Mg2Cd2SeTe3 in R3m, rhombohedral; evGW0@r²SCAN; theoretical VBM–CBM gap: 2.30 eV
SnAu2MgCa in F222, orthorhombic; r2SCAN; theoretical VBM–CBM gap: 0.00 eV
TlAgTe in Pnma, orthorhombic, +1.6% biaxial strain in the (001) plane, other dimensions held; HSE06; theoretical VBM–CBM gap: 1.21 eV
InGa2P2As in I-4m2; SCAN; theoretical VBM–CBM gap: 1.09 eV